Computed values

Task: estimate the transition-state theory on r2SCAN+rVV10 result for the ligand transfer F* + GeCl4 → Cl* + GeFCl3, which hands Cl to a top Al atom (originally bonded to 2 O and 2 F) on amorphous Al2O3 with 7.2 F per nm² (1.11 nm² cell) (remark: this method missed its lab check on barriers; a lower path may exist; one patch of a glass that a learned potential made; the surface is metastable, as it has a lower form).
Answer: log10 r (r in s⁻¹ per free site) from the gas phase at 1 Torr, 150 °C -2.9, log10 r (r in s⁻¹ per free site) from the gas phase at 1 Torr, 250 °C -2.2, log10 r (r in s⁻¹ per free site) from the gas phase at 1 Torr, 350 °C -1.7, log10(k/s⁻¹) from the adsorbed state at 150 °C 1.9, log10(k/s⁻¹) from the adsorbed state at 250 °C 3.7 and log10(k/s⁻¹) from the adsorbed state at 350 °C 5.0

Q: What does transition-state theory on HSE06-D3(BJ)//r2SCAN+rVV10 give for the reaction O-SiHMe(OEt)* + H2O → O-SiHMe(OH)* + EtOH (co-reactant's ligand exchange; following O-H* + SiHMe(OEt)2 → O-SiHMe(OEt)* + EtOH; the grafted Si is bonded to one O of the surface) on α-cristobalite SiO2(101) with 4.9 single silanols per nm² (1.63 nm² cell) (remark: r2SCAN+rVV10 missed its lab check on barriers; a higher saddle may lie on the way)?
A: The log10 of the barrier-crossing rate in s⁻¹ per vacant site from the gas phase at 100 °C and 1 Torr is -6.5, the log10 of the barrier-crossing rate in s⁻¹ per vacant site from the gas phase at 200 °C and 1 Torr is -5.1, the log10 of the barrier-crossing rate in s⁻¹ per vacant site from the gas phase at 300 °C and 1 Torr is -4.2, the log10 of the barrier-crossing rate in s⁻¹ per vacant site from the gas phase at 400 °C and 1 Torr is -3.5, the log10(k/s⁻¹) from the adsorbed state at 100 °C is -4.7 and the log10(k/s⁻¹) from the adsorbed state at 200 °C is -1.3.

Task: estimate the transition-state theory on HSE06-D3(BJ)//r2SCAN+rVV10 with a ωB97M-V cluster correction result for the etch step (*Ge)2(*GeH)Ge(CH3) + H2O(g) → (*Ge)2Ge(CH3)(OH) + *GeH2 (H2O breaking the Ge-Ge dimer bond) on Ge(100)-(2×1), with one H on each dimer atom (1.28 nm² cell) (remark: r2SCAN+rVV10 missed its lab check on barriers).
Answer: log₁₀ of the barrier-crossing rate (s⁻¹ per free site) from the gas phase at 25 °C and 1 Torr -20.0, log₁₀ of the barrier-crossing rate (s⁻¹ per free site) from the gas phase at 250 °C and 1 Torr -10.3, log₁₀ of the barrier-crossing rate (s⁻¹ per free site) from the gas phase at 600 °C and 1 Torr -5.0, log10(k/s⁻¹) for barrier crossing from the adsorbed state at 25 °C -13.5 and log10(k/s⁻¹) for barrier crossing from the adsorbed state at 250 °C -3.0

Task: estimate the transition-state theory on RPBE//r2SCAN+rVV10 result for the reaction Sb(CH3)3(g) → Sb(CH3)2* + CH3* (dissociative adsorption; Sb(CH3)2 goes to the As atom and CH3 to the In atom) at two bonded surface atoms (bare In and bare As) on adsorbate-free InAs(110) (1.57 nm² simulation cell) (remark: r2SCAN+rVV10 missed its lab check on barriers; a higher saddle may lie on the way).
Answer: log10 r (r in s⁻¹ per free site), from the gas phase at 1 Torr and 400 °C -12.9, log10 r (r in s⁻¹ per free site), from the gas phase at 1 Torr and 550 °C -10.3 and log10 r (r in s⁻¹ per free site), from the gas phase at 1 Torr and 700 °C -8.6

Task: estimate the transition-state theory on RPBE//r2SCAN+rVV10 result for the reaction PH3(g) → PH2* + H* (dissociative adsorption; PH2 goes to the Ga atom and H to the As atom) at two bonded surface atoms (bare Ga and bare As) on bare GaAs(110) with an in-plane strain of +1.5% (1.39 nm² simulation cell) (remark: r2SCAN+rVV10 missed its lab check on barriers).
Answer: log10 r (r in s⁻¹ per free site), from the gas phase at 1 Torr and 400 °C -5.8, log10 r (r in s⁻¹ per free site), from the gas phase at 1 Torr and 550 °C -4.3 and log10 r (r in s⁻¹ per free site), from the gas phase at 1 Torr and 700 °C -3.2

Task: estimate the transition-state theory on HSE06-D3(BJ)//r2SCAN+rVV10 with a ωB97M-V cluster correction result for the etch step (*N)3SiF + HCl(g) → (*N)2SiClF + *NH (HCl breaking the Si-N back bond) on β-Si3N4(10-10) with 4.5 NH2 and 4.5 NH per nm² (1.32 nm² cell) (remark: r2SCAN+rVV10 missed its lab check on barriers; a higher saddle may lie on the way).
Answer: log₁₀ of the barrier-crossing rate (s⁻¹ per free site) from the gas phase at 600 °C and 1 Torr -4.0

Q: What does transition-state theory on rev-vdW-DF2//r2SCAN+rVV10 give for the etch step SF6(g) → 2 F (each on 1 Si) + SF4 (near the surface, with no covalent bond to it), with the surface's Si-Si parted (SF6 breaking its S-F bond) on bare Si(111), with adatoms and rest atoms (2×2) (1.54 nm² cell) (remark: not checked against measurements)?
A: The log10 r (r in s⁻¹ per free site) from the gas phase at 1 Torr, 250 °C is 4.4, the log10 r (r in s⁻¹ per free site) from the gas phase at 1 Torr, 600 °C is 4.4 and the log10(k/s⁻¹) from the adsorbed state at 25 °C is 11.6.

Task: estimate the transition-state theory on r2SCAN+rVV10 result for the etch step (*Ge)(*Si)(*SiH)GeF + HF(g) → (*Si)(*SiH)GeF2 + *GeH (HF breaking the Ge-Ge back bond) on H-covered Si0.5Ge0.5(100) surface (2×1, 1 H on each dimer atom) (at the reacting Ge, whose initial neighbours F, Si, Si and Ge sit at 1.77, 2.40, 2.47 and 2.44 Å, with cleavage of the 2.44 Å bond, lateral cell area 1.22 nm²) (remark: this method missed its lab check on barriers; one random arrangement of the alloy).
Answer: log₁₀ of the barrier-crossing rate (s⁻¹ per free site) from the gas phase at 25 °C and 1 Torr -16.1, log₁₀ of the barrier-crossing rate (s⁻¹ per free site) from the gas phase at 250 °C and 1 Torr -8.1, log₁₀ of the barrier-crossing rate (s⁻¹ per free site) from the gas phase at 600 °C and 1 Torr -3.6, log10(k/s⁻¹) for barrier crossing from the adsorbed state at 25 °C -15.0, log10(k/s⁻¹) for barrier crossing from the adsorbed state at 250 °C -3.3 and log10(k/s⁻¹) for barrier crossing from the adsorbed state at 600 °C 3.0

Q: What does transition-state theory on rev-vdW-DF2//r2SCAN+rVV10 give for the reaction Ge2H6(g) + H* → GeH3* + GeH4(g) (exchange with a surface group; the molecule's Ge atom gives one of its own H atoms to the leaving group, and takes the surface's) at a surface Sn atom next to Ge on Ge(001)-(2×1):H (2.56 nm² simulation cell) (remark: not checked against measurements; a lower path may exist)?
A: The log10 r (r in s⁻¹ per free site), from the gas phase at 1 Torr and 300 °C is -7.0, the log10 r (r in s⁻¹ per free site), from the gas phase at 1 Torr and 400 °C is -5.4, the log10 r (r in s⁻¹ per free site), from the gas phase at 1 Torr and 500 °C is -4.3, the log10(k/s⁻¹) from the adsorbed state at 300 °C is 1.8, the log10(k/s⁻¹) from the adsorbed state at 400 °C is 3.6 and the log10(k/s⁻¹) from the adsorbed state at 500 °C is 4.9.

Q: What does transition-state theory on rev-vdW-DF2//r2SCAN+rVV10 give for the ligand transfer F* + GeCl4 → Cl* + GeFCl3, which hands Cl to a top Hf atom (originally bonded to 5 F and 1 O) on amorphous HfO2 with 6.7 F per nm² (1.19 nm² cell) (remark: r2SCAN+rVV10 missed its lab check on barriers; one patch of a glass that a learned potential made; the barrier may be largely the molecule's release from another site; the products lie above the transition state; the surface is metastable, as it has a lower form)?
A: The log10 r (r in s⁻¹ per free site) from the gas phase at 1 Torr, 150 °C is -4.0, the log10 r (r in s⁻¹ per free site) from the gas phase at 1 Torr, 250 °C is -3.2, the log10 r (r in s⁻¹ per free site) from the gas phase at 1 Torr, 350 °C is -2.6, the log10(k/s⁻¹) from the adsorbed state at 150 °C is 1.6, the log10(k/s⁻¹) from the adsorbed state at 250 °C is 3.5 and the log10(k/s⁻¹) from the adsorbed state at 350 °C is 4.8.

Task: estimate the transition-state theory on rev-vdW-DF2//r2SCAN+rVV10 result for the etch step CH2F2(g) → CH2F (on 1 O) + F (on 1 W) (CH2F2 breaking its C-F bond) on bare m-WO3(001) surface (in-plane supercell area: 1.08 nm2) (remark: not checked against measurements).
Answer: log10 r (r in s⁻¹ per free site) from the gas phase at 1 Torr, 25 °C -14.6, log10 r (r in s⁻¹ per free site) from the gas phase at 1 Torr, 250 °C -8.0, log10 r (r in s⁻¹ per free site) from the gas phase at 1 Torr, 600 °C -4.3, log10(k/s⁻¹) from the adsorbed state at 25 °C -10.4, log10(k/s⁻¹) from the adsorbed state at 250 °C -0.9 and log10(k/s⁻¹) from the adsorbed state at 600 °C 4.1

Q: What does transition-state theory on rev-vdW-DF2//r2SCAN+rVV10 give for the reaction Zn(C2H5)2(g) + H* → ZnC2H5* + C2H6(g) (exchange with a surface group; the molecule's C atom bonds to the surface group's H atom, and the rest of the molecule stays on the surface) at a surface N atom on H-covered GaN(000-1) (H on three top atoms in four, 1.05 nm² cell) (remark: not checked against measurements)?
A: The log10 r (r in s⁻¹ per free site), from the gas phase at 1 Torr and 700 °C is 0.0, the log10 r (r in s⁻¹ per free site), from the gas phase at 1 Torr and 900 °C is 0.1, the log10 r (r in s⁻¹ per free site), from the gas phase at 1 Torr and 1100 °C is 0.2, the log10(k/s⁻¹) from the adsorbed state at 700 °C is 7.5, the log10(k/s⁻¹) from the adsorbed state at 900 °C is 8.4 and the log10(k/s⁻¹) from the adsorbed state at 1100 °C is 9.0.

Q: What does transition-state theory on RPBE//r2SCAN+rVV10 give for the reaction O-H* + InMe3 → O-InMe2* + CH4 (first ligand exchange) on hydroxylated w-ZnO(10-10) (3.0 terminal OH, 3.0 bridging OH and 3.0 H2O per nm²) (1.34 nm² simulation cell) (remark: r2SCAN+rVV10 missed its lab check on barriers)?
A: The log10 r (r in s⁻¹ per free site), from the gas phase at 1 Torr and 100 °C is -8.8, the log10 r (r in s⁻¹ per free site), from the gas phase at 1 Torr and 200 °C is -6.9, the log10 r (r in s⁻¹ per free site), from the gas phase at 1 Torr and 300 °C is -5.7 and the log10 r (r in s⁻¹ per free site), from the gas phase at 1 Torr and 400 °C is -4.8.

Q: What does transition-state theory on r2SCAN+rVV10 give for the ligand transfer F* + GeCl4 → Cl* + GeFCl3, which hands Cl to a top La atom (originally bonded to 9 F) on (0001) facet of LaF3 (in-plane supercell area: 1.33 nm2) (remark: this method missed its lab check on barriers; other bonds change too; the saddle may be that of another motion)?
A: The log10 r (r in s⁻¹ per free site) from the gas phase at 1 Torr, 150 °C is 0.4, the log10 r (r in s⁻¹ per free site) from the gas phase at 1 Torr, 250 °C is 0.5, the log10 r (r in s⁻¹ per free site) from the gas phase at 1 Torr, 350 °C is 0.6, the log10(k/s⁻¹) from the adsorbed state at 150 °C is 4.6, the log10(k/s⁻¹) from the adsorbed state at 250 °C is 6.1 and the log10(k/s⁻¹) from the adsorbed state at 350 °C is 7.1.